DFT results

Task: estimate the PBEsol result for Au3 Cu1 Re1 (C2/c).
Answer: mass per unit volume 17.96 g/cm^3, mean nearest-neighbor separation 2.720 Å, cell length a 4.754 Å, b lattice parameter 14.06 Å, c-axis lattice parameter 4.766 Å and lattice parameter β (conventional cell) 102.5 °

Task: estimate the r2SCAN result for Co1 Cu1 Sn1 (I4mm) (pressurized to 8 GPa).
Answer: DOS near EF (about ±0.2 eV) 0.564 states/eV per atom, avg. Fermi velocity vF 4.240 10⁵ m/s, spin polarisation in the vicinity of the Fermi level -34.24 % and largest on-site spin moment 0.938 Bohr magnetons